Calculated properties

NiCuBe6 (space group Fm-3m) / DFT (r2SCAN) / E_form: -0.15 eV per atom
Y14N9S5 (space group R-3m) / r2SCAN, for the best-conducting or the mean polarisation / lowest plasmon energy for the most conductive or the average polarisation: 1.99 eV
monoclinic Ba1 S4 Sn3 (space group Pm, monoclinic) / r2SCAN+rVV10 / net spin moment: 0.00 Bohr magnetons per atom
orthorhombic As3 In5 Se3 (space group Pmm2, orthorhombic) / derived from AMSET without the carriers' screening of phonons (r2SCAN's bands fitted to HSE06's, with spin-orbit coupling), and from the phonons' Boltzmann equation (r2SCAN+rVV10) / p-type zT_max at 600 K with κ_lat extrapolated from 300 K: 0.26
chalcopyrite In0.5Al0.5As (space group I-42d, tetragonal), donors: 5, acceptors: 5, bias: 0.3 / Kwant, on bands from HSE06 with spin-orbit coupling / tunneling current density at 0.3 V reverse bias: 4.3 log₁₀ of A/cm² / zero-bias tunnelling resistance-area product R0A: -4.2 log₁₀ of Ω cm² / forward peak current density of the tunnel junction: 2.6 log₁₀ of A/cm²
orthorhombic Nb1 O3 Rb1 (space group Cmcm, orthorhombic) / r2SCANh (remark: without LO-TO splitting) / top zone-centre optical mode: 898 1/cm
rhombohedral Hg1 O2 Sr1 (space group R-3m, rhombohedral) / HSE06 with spin-orbit coupling where it matters, at 300 K / n-type DOS effective mass md* at the HSE06 level: 2.51 m0
tetragonal H4 N1 O3 W1 (space group P-4m2, tetragonal) / DFT (r2SCAN) / G-modulus: 132 GPa / elastic modulus (E): 330 GPa
ScAl3N3 (space group P3m1) / DFT (r2SCAN) / calculated bandgap: 0.00 eV
tetragonal Be2 Fe3 Si3 (space group P4/mmm, tetragonal), (1 1 1) surface, ISPIN = 1 / DFT (PBEsol) / E_surf: 2.40 J/m^2
HfTaB4 (space group P6/mmm), (11-24) surface / DFT (r2SCAN) / work function φ: 4.05 eV
Ca2TcC2 (space group Pnma) / DFT (PBEsol) / B0: 64 GPa
orthorhombic Cu3 Na1 O2 (space group Ibam, orthorhombic) / DFT (r2SCAN) / net spin moment: 0.00 Bohr magnetons per atom
monoclinic Gd2 O3 (space group C2/m, monoclinic) / DFT (r2SCAN) (remark: the magnetic order is undecided) / net spin moment: 0.00 Bohr magnetons per atom
Rh2O3(II) / DD-RSH-CAM with spin-orbit coupling / calculated bandgap: 2.55 eV; vs lab value: Rh2O3 (I, R-3c): band gap 1.4 eV
cubic Ag1 Cl2 Li1 (space group Fd-3m, cubic) / r2SCAN+rVV10 / crystallographic density Dx: 4.09 g/cc / energy above the convex hull of competing phases: 24 meV atom⁻¹ / atomisation energy per atom: 3.23 eV per atom